Simulation summary

Task: estimate the ωB97M-V//ωB97X-D3(BJ) result for the gas-phase dissociation Te(NMe2)(OH)⁺ → Te(OH) + NMe2⁺ (remark: not checked against measurements; a ground state's spin is unsure; the ion is taken intact, though it has a lower isomer).
Answer: ΔE$_{diss}$(0 K) 3.21 eV